Calculated properties

formula  symmetry  system  method  result
In31TiTe16S32  P1  -  r²SCAN+rVV10  volume per atom 30.9 A^3/atom
BaCaPb  Pnma  (010)-oriented surface  band alignment in G0W0 (on r²SCAN's bands)  quasiparticle ionisation energy (IE) from G_0W_0 3.67 eV; depth of the G0W0 quasiparticle conduction band edge below the vacuum level 2.98 eV